Calculated properties

Q: What does PBEsol give for SrLaS2F (P4/nmm, No. 129) (remark: doubtful: the cell is unstable against strain in DFT)?
A: The single-crystal elastic constant C11 is 110.3 GPa, the single-crystal elastic constant C12 is 39.38 GPa, the single-crystal elastic constant C13 is 38.93 GPa, the single-crystal elastic constant C33 is 83.38 GPa and the single-crystal elastic constant C44 is -15.54 GPa.

Task: estimate the PET-MAD-S 1.6 (machine-learned potential) result for Tl2MgF4 (I4/mmm).
Answer: single-crystal elastic constant C11 91.89 GPa, single-crystal elastic constant C12 33.19 GPa, single-crystal elastic constant C13 26.65 GPa, single-crystal elastic constant C33 52.39 GPa and single-crystal elastic constant C44 -1.46 GPa

Task: estimate the PBEsol result for Pt2CuAl (P4mm, No. 99) (remark: doubtful: the cell is unstable against strain in DFT).
Answer: single-crystal elastic constant C11 144.0 GPa, single-crystal elastic constant C12 228.0 GPa, single-crystal elastic constant C13 196.4 GPa, single-crystal elastic constant C33 289.3 GPa and single-crystal elastic constant C44 81.44 GPa

Q: What does MACE-MPA-0 (machine-learned potential) give for Ta2NbSi3C6 (P3m1)?
A: The single-crystal elastic constant C11 is 267.8 GPa, the single-crystal elastic constant C12 is 147.0 GPa, the single-crystal elastic constant C13 is 120.7 GPa, the single-crystal elastic constant C33 is 275.3 GPa and the single-crystal elastic constant C44 is -19.52 GPa.

Task: estimate the PET-OMat-S (machine-learned potential) result for AuInPd2 (P4/mmm, No. 123).
Answer: single-crystal elastic constant C11 129.8 GPa, single-crystal elastic constant C12 141.1 GPa, single-crystal elastic constant C13 113.5 GPa, single-crystal elastic constant C33 184.0 GPa and single-crystal elastic constant C44 50.11 GPa

Task: estimate the PBEsol result for YGaP2 (P-4m2, No. 115) (remark: doubtful: the cell is unstable against strain in DFT).
Answer: single-crystal elastic constant C11 103.0 GPa, single-crystal elastic constant C12 29.11 GPa, single-crystal elastic constant C13 54.23 GPa, single-crystal elastic constant C33 116.9 GPa and single-crystal elastic constant C44 -17.08 GPa

Q: What does SevenNet-0 (machine-learned potential) give for RbCdSbF6 (P312, No. 149)?
A: The single-crystal elastic constant C11 is 36.43 GPa, the single-crystal elastic constant C12 is 36.33 GPa, the single-crystal elastic constant C13 is 12.78 GPa, the single-crystal elastic constant C33 is 18.95 GPa and the single-crystal elastic constant C44 is 8.89 GPa.

Q: What does PBEsol give for Ca2SrI6 (P-62m) (remark: doubtful: the cell is unstable against strain in DFT)?
A: The single-crystal elastic constant C11 is 10.62 GPa, the single-crystal elastic constant C12 is 60.55 GPa, the single-crystal elastic constant C13 is 22.72 GPa, the single-crystal elastic constant C33 is 32.93 GPa and the single-crystal elastic constant C44 is 15.88 GPa.

Task: estimate the HSE06 result for SnCSi (P3m1, No. 156) (remark: doubtful: the cell is unstable against strain in DFT).
Answer: single-crystal elastic constant C11 175.6 GPa, single-crystal elastic constant C12 68.03 GPa, single-crystal elastic constant C13 8.02 GPa, single-crystal elastic constant C33 49.40 GPa and single-crystal elastic constant C44 -21.38 GPa

Task: estimate the MACE-MPA-0 (machine-learned potential) result for AgGaGe5 (P4/mmm).
Answer: single-crystal elastic constant C11 63.72 GPa, single-crystal elastic constant C12 56.14 GPa, single-crystal elastic constant C13 56.37 GPa, single-crystal elastic constant C33 67.01 GPa and single-crystal elastic constant C44 -7.71 GPa

Q: What does SOGGA11 give for In3P2 (P-3m1, No. 164) (remark: doubtful: the cell is unstable against strain in DFT)?
A: The single-crystal elastic constant C11 is 61.71 GPa, the single-crystal elastic constant C12 is 88.55 GPa, the single-crystal elastic constant C13 is 47.86 GPa, the single-crystal elastic constant C33 is 42.99 GPa and the single-crystal elastic constant C44 is 33.48 GPa.

Task: estimate the PBEsol result for SrPbN2 (I-42d, No. 122) (remark: doubtful: the cell is unstable against strain in DFT).
Answer: single-crystal elastic constant C11 192.2 GPa, single-crystal elastic constant C12 62.68 GPa, single-crystal elastic constant C13 56.88 GPa, single-crystal elastic constant C33 57.70 GPa and single-crystal elastic constant C44 34.06 GPa